Simulation summary

Fe2Co(001) surface [No. 63]; DFT (r2SCAN); vacuum work function 4.88 eV
Ag16In7SbB8S32 [I-4]; HSEsol; net spin moment 0.00 μB/atom
Tm2Co3Os [P63/mmc]; revTPSS (remark: 4f levels left out); calculated E_gap 0.00 eV
BaBS3 [No. 14]; DFT (r2SCAN); D_calc 2.89 g/cm³; E_compound − E_competing phases 39 meV atom⁻¹; atomisation energy per atom 4.68 eV atom⁻¹
BaRh3Si2(011) surface [No. 74]; DFT (r2SCAN); vacuum work function 2.38 eV
Fe3Co7 [No. 12]; r²SCAN+rVV10; elastic shear modulus 114 GPa; modulus of elasticity 288 GPa
NaCl-type indium phosphide(311) surface; DFT (r2SCAN) (remark: perhaps lowered by a distortion); surface energy per unit area 0.51 J m-2; vs experimental value: InP (F-43m): surface energy = 0.86 J/m² (single crystal, (110) face, indentation bend fracture)
Tm2V3Ge4 [P21/c], (100) surface; RPBE; RPBE ΔE_ads(*N) -0.96 eV
double perovskite cesium sodium yttrium chloride; hybrid DFT (HSE06); calculated minimum direct energy gap 6.51 eV
TmRu3B2 [No. 191]; DFT (r2SCAN) (remark: 4f moments left out); net spin moment 0.00 μB/atom
Lu3AlO6 [Cmc21], (110) surface, on: cation; DFT (r2SCAN) (remark: with the H2O split); adsorption energy for H2O bound to a cationic metal or metalloid centre -1.63 eV; E_ads(H2O) − E_ads(NH3) on a metal or metalloid ion -0.55 eV
RbNaTiO3 [No. 15]; hybrid DFT (HSE06); volume per atom 15.0 Å3/atom
Ba3Ga3N5 [No. 15]; DFT (r2SCAN); D_calc 5.99 g/cm³; E_compound − E_competing phases 8 meV atom⁻¹; atomisation energy per atom 4.21 eV atom⁻¹; vs experimental value: density = 6.004 g/cm³ (monoclinic, calculated from X-ray cell)
Mg3Ag4In(0001) surface [No. 166]; DFT (r2SCAN); surface energy per unit area 1.00 J m-2
BiMg2O2(AsO4) [No. 63]; DFT (r2SCAN); enthalpy of formation -2.08 eV atom⁻¹
zinc-blende beryllium telluride; G₀W₀@r²SCAN (with r²SCAN's spin-orbit coupling added); calculated minimum direct band gap (G0W0+SOC) 4.74 eV; calculated energy difference between the lowest direct and fundamental quasiparticle gaps (G₀W₀ including spin–orbit coupling) 1.80 eV
Li2CuGa2(01-15) surface [No. 166]; DFT (r2SCAN); vacuum work function 2.74 eV
L12 Fe3Ge(111) surface; DFT (r2SCAN); adsorption energy E_ads of O at the r2SCAN level -0.822 eV
HfTi3N [No. 31]; DFT (r2SCAN); elastic shear modulus 61 GPa; modulus of elasticity 160 GPa
SrCuF4 [No. 140]; hybrid DFT (HSE06); calculated E_gap 5.54 eV
YHf2B6 [P6/mmm], (0001) surface; DFT-PBEsol; vacuum work function 3.09 eV
Fe6Co(10-14) surface [No. 166]; DFT (r2SCAN); surface energy per unit area 2.72 J m-2
Fe3C-type Pt3Si(011) surface; RPBE; RPBE ΔE_ads(*H) -0.41 eV; E_ads of OH (RPBE) -0.17 eV; RPBE adsorption energy of H relative to that of OH -0.23 eV
CsSb3O8 [No. 15]; DFT (r2SCAN); electronic contribution to the dielectric constant from r2SCAN 2.91